Computed values

| formula | symmetry | system | method | result |
|---|---|---|---|---|
| InSbS3 | C2/m | - | PBE+D3(BJ) | volume per atom 22.7 A^3/atom |
| Zr2GeSiO8 | I-4 | +2.4% uniaxial deformation along [110], cell otherwise fixed | PW91 | elastic strain energy 7.051 meV per atom; uniaxial stress σ (positive in tension) 8.748 GPa |